ordered HfSnSSe2.5Te0.5 in P3m1, (2+2) SL
functional: r2SCAN-L
remark: doubtful: it includes the strain energy of another functional's geometry
formation energy: -0.92 eV per atom

Ti6AlSn in P-3m1, (2+2) SL
functional: DFT (r2SCAN)
formation energy: -0.31 eV per atom

Hf2ZnN in Cmcm
functional: DFT (r2SCAN)
formation energy: -1.09 eV per atom

Fe3AlGe2 in P4/mmm
functional: DFT (PBEsol)
formation energy: -0.22 eV per atom